Simulation summary

| crystal | system | functional | remark | isotropic ²⁷Al HFCC [MHz] | ²⁷Al anisotropic hyperfine constant b (A∥ = a + 2b) [MHz] |
|---|---|---|---|---|---|
| w-AlN | Mn_Al, charge 0, spin 2, about C3v symmetry, nucleus: Al with 4 N at 1.88 to 1.91 Å, 3.09 Å from the atom with the most spin, mean of 3 alike | r2SCAN on HSE06 geometries | the isotropic part lacks core polarization | 5.99 | 0.78 |
| theta-Al₂O₃ | (N_O + Hᵢ) complex, charge -1, spin 1/2, on the O site with 3 Al at a mean 1.83 Å, about Cs symmetry, nucleus: Al with 6 O at 1.78 to 2.03 Å, 4.69 Å from the atom with the most spin | PBEsol on HSE06 geometries | this charge is never the stable one; the isotropic part lacks core polarization | 86.3 | 1.93 |